At the ωB97X-D3(BJ) level, the gas-phase abstraction pathway from SnCl2 + CH3 to SnCl + CH3Cl shows a Hirshfeld charge on the Sn in the first product of 0.26 e, a C-Cl distance (new bond in the second product) of 1.77 Å, a C-Cl Mayer bond order (new bond in the second product) of 0.97 and a Hirshfeld charge on the C in the second product of -0.08 e.